Within HSE06, tetragonal Na2HfGeO5 (P4/nmm, No. 129) is found to have a calculated band-gap energy of 5.84 eV. Within r2SCAN, tetragonal silver copper tantalum telluride Ag2CuTaTe4 (P-42m, No. 111) is found to have an average volume per atom of 30.9 Å³ per atom. cubic NbOsIrZn intermetallic (F-43m, No. 216) was studied in r2SCAN, where its E_f equals -0.37 eV/atom. The (103) surface of tetragonal yttrium ruthenium arsenide YRu2As2 (I4/mmm, No. 139) was studied in r2SCAN, where its work function φ equals 4.23 eV.